{"formula": "orthorhombic Ruddlesden–Popper La4Ni3O10", "sg": "Cmce", "case": "(131) facet", "xc": "DFT (r2SCAN)", "surface energy [J/m²]": 1.32}
{"formula": "Ge2Se3", "sg": "Cmcm", "xc": "r2SCAN with independent particles and HSE06's gap, where absorption reaches 1 per μm", "remark": "by direct transitions alone, 0.40 eV above the indirect gap", "optical absorption edge taken at α = 1 μm⁻¹ [eV]": 1.93}
{"formula": "HfZrIr2Sb2 (hafnium zirconium iridium antimonide)", "sg": "P-4m2", "xc": "DFT (r2SCAN)", "mean atomic volume [Å^3/atom]": 21.0}
{"formula": "AgCuO2 (silver copper oxide)", "sg": "I41/a", "xc": "r2SCAN+U", "shear modulus μ [GPa]": 31, "Young's modulus E [GPa]": 84}
{"formula": "CuC5O2N2H3Br", "sg": "Pmc21", "xc": "r2SCAN+rVV10", "remark": "the magnetic order is undecided", "site magnetic moment (max.) [μB]": 0.61, "saturation magnetic polarisation Js [T]": 0.07, "spin polarization ratio at the Fermi energy (absolute value) [%]": 100, "FM stabilisation energy against the most favourable competing order [meV per magnetic atom]": 0.0}
{"formula": "AlSb", "sg": "F-43m", "xc": "r2SCAN's bands fitted to HSE06's (with spin-orbit coupling)", "HSE06+SOC band gap of the bands used [eV]": 1.54}
{"formula": "BaPt3Zn2 intermetallic", "sg": "P6/mmm", "case": "(21-31) facet", "xc": "r2SCAN+rVV10", "surface energy [J/m²]": 1.52}
{"formula": "HfSnS3 (hafnium tin sulfide)", "sg": "Pnma", "xc": "r2SCAN+rVV10", "ΔEf [eV/atom]": -1.26}